Q: What does r2SCAN give for Ti substituting for Zr (site 1 of 3) in HfZr3Sn2N2 in P3m1 (1 in 12)?
A: The ΔE_sub is 0.3 eV.

Task: estimate the HSE06+D3(BJ) result for a substitutional P impurity at the Sb site (P_Sb) (next to 4 Se and 2 Te) in Bi₄Sb₂Se₄Te₅ in P1 (1 in every 4 substituted).
Answer: ΔE_sub 0.9 eV

Task: estimate the rVV10 result for Sb substituting for Se (site 2 of 2) in ZrSe2 in P63/mmc (1 in 24).
Answer: ΔE_sub 1.9 eV

Q: What does AM05 give for a substitutional La impurity at the Ba site (La_Ba) (site 2 of 2) in 9R-barium ruthenium trioxide (1 in every 6 substituted) (remark: doubtful: it includes the strain energy of another functional's geometry)?
A: The ΔE_sub is -0.8 eV.

Q: What does HSE06 give for a substitutional C impurity at the N site (C_N) (site 6 of 6) in Al₂GaSc₃N₆ in P3m1 (1 in every 18 substituted)?
A: The ΔE_sub is 3.9 eV.

Task: estimate the PBEsol result for C substituting for As in Ba2CdAsBi in Cmc21 (1 in 6).
Answer: ΔE_sub 4.7 eV

Task: estimate the TM result for a substitutional Ce impurity at the Ca site (Ce_Ca) in cotunnite-type calcium difluoride (1 in every 8 substituted) (remark: doubtful: it includes the strain energy of another functional's geometry).
Answer: ΔE_sub 2.3 eV

Task: estimate the PBEsol result for a substitutional Sn impurity at the Pt site (Sn_Pt) in platinous sulfide in P4₂/mmc (1 in every 16 substituted).
Answer: ΔE_sub 0.5 eV

Task: estimate the PBEsol result for a substitutional Mg impurity at the Ni site (Mg_Ni) in hexagonal trinickel nitride (1 in every 18 substituted).
Answer: ΔE_sub -0.5 eV

Task: estimate the HSE06 result for a substitutional Ti impurity at the Nb site (Ti_Nb) in NbLiTe₂ in P6₃/mmc (1 in every 8 substituted) (remark: doubtful: it includes the strain energy of another functional's geometry).
Answer: ΔE_sub -0.3 eV

Q: What does PBEsol give for a substitutional Ti impurity at the Ta site (Ti_Ta) in Au₄Ta in C2/m (1 in every 6 substituted)?
A: The ΔE_sub is -1.6 eV.

Task: estimate the r2SCAN result for a substitutional Ga impurity at the In site (Ga_In) in In₂Ti₅ in C2/m (1 in every 8 substituted).
Answer: ΔE_sub -0.5 eV

Task: estimate the mBEEF result for a substitutional P impurity at the Sn site (P_Sn) in romarchite (tin(II) oxide) (1 in every 16 substituted) (remark: doubtful: it includes the strain energy of another functional's geometry).
Answer: ΔE_sub 1.1 eV

Task: estimate the r2SCAN result for a substitutional Cd impurity at the Ir site (Cd_Ir) in L10 IrV in P4/mmm (1 in every 16 substituted).
Answer: ΔE_sub 1.7 eV

Q: What does PBEsol give for Ni substituting for V in VNbO4 in Pbcn (1 in 8)?
A: The ΔE_sub is 3.3 eV.

Q: What does r2SCAN give for Pb substituting for Mo (next to 9 Mo, 2 Ta and 3 Ti) in Ti3TaMo8 in Immm (1 in 24)?
A: The ΔE_sub is 2.1 eV.

Q: What does r²SCAN+SOC give for a substitutional Hf impurity at the La site (Hf_La) (8-fold site) in CuLa₄O₇ in C2/m (1 in every 12 substituted) (remark: doubtful: it includes the strain energy of another functional's geometry)?
A: The ΔE_sub is 0.1 eV.

Task: estimate the r2SCAN result for a substitutional Sn impurity at the Ti site (Sn_Ti) in Ti₄O₅ in I4/m (1 in every 16 substituted).
Answer: ΔE_sub 6.2 eV

Q: What does GAM give for a substitutional Pd impurity at the Cu site (Pd_Cu) in In₂Cu₄TiMg in P4/mmm (1 in every 16 substituted) (remark: doubtful: it includes the strain energy of another functional's geometry)?
A: The ΔE_sub is -1.0 eV.

Task: estimate the r²SCAN+D3(BJ)-ATM result for a substitutional Sb impurity at the Si site (Sb_Si) in PtHfSi in Pnma (1 in every 8 substituted) (remark: doubtful: it includes the strain energy of another functional's geometry).
Answer: ΔE_sub 1.9 eV

Q: What does PBEsol+D3 give for S substituting for P in BaSrAg2P2 in P-3m1 (1 in 8) (remark: doubtful: it includes the strain energy of another functional's geometry)?
A: The ΔE_sub is -0.7 eV.

Q: What does r2SCAN give for a substitutional Zn impurity at the Pd site (Zn_Pd) (12-fold site) in InPd₅Sb in P4/mmm (1 in every 20 substituted)?
A: The ΔE_sub is 0.5 eV.

Q: What does HSE06 give for Ag substituting for Sc in wolframite-type ScNbO4 in P2/c (1 in 4)?
A: The ΔE_sub is 11.4 eV.

Task: estimate the vdW-DF2 result for Co substituting for Cu in Ag2CuSnSe4 in I-4 (1 in 4) (remark: doubtful: it includes the strain energy of another functional's geometry).
Answer: ΔE_sub -0.1 eV

Q: What does PET-MAD-S 1.6 (machine-learned potential) give for a substitutional Na impurity at the Rb site (Na_Rb) (8-fold site) in CdRb₄Cl₆ in R3̄c (1 in every 16 substituted)?
A: The ΔE_sub is 0.9 eV.

Q: What does r2SCAN give for Ni substituting for Au in TiAu4Zn3 in P4/mmm (1 in 16)?
A: The ΔE_sub is 0.2 eV.

Q: What does r²SCAN+rVV10+SOC give for a substitutional Te impurity at the P site (Te_P) in GaSrP in Pnma (1 in every 8 substituted) (remark: doubtful: it includes the strain energy of another functional's geometry)?
A: The ΔE_sub is 0.4 eV.

Q: What does PBEsol give for a substitutional Mg impurity at the Ca site (Mg_Ca) in CuPdCa₂P₂ in P6̄m2 (1 in every 18 substituted) (remark: doubtful)?
A: The ΔE_sub is 1.6 eV.

Task: estimate the SevenNet-l3i5 (machine-learned potential) result for a substitutional Mg impurity at the Ge site (Mg_Ge) in tungsten digermanide in I4/mmm (1 in every 18 substituted).
Answer: ΔE_sub -0.3 eV

Q: What does PET-MAD-S 1.6 (machine-learned potential) give for a substitutional F impurity at the N site (F_N) in Ga₂V₃N in P4₁32 (1 in every 4 substituted)?
A: The ΔE_sub is 0.4 eV.

Task: estimate the r2SCAN result for Sb substituting for Al in MgAl2O4 in I41/amd (1 in 8).
Answer: ΔE_sub 8.1 eV

Task: estimate the HSE06 result for a substitutional Mg impurity at the Zn site (Mg_Zn) (11-fold site) in Zn₆Pt₄La in P6̄m2 (1 in every 18 substituted) (remark: doubtful: it includes the strain energy of another functional's geometry).
Answer: ΔE_sub -0.4 eV